A neutral Al vacancy defect (Vac_Al) (4-fold site) in PtCuAl₄ (#166) (24-atom host supercell, chemical potentials taken from the elemental phases) was studied in r2SCAN meta-GGA (remark: doubtful: a label or description may not fit the structure that was computed), where its defect formation enthalpy ΔHf equals 2.2 eV.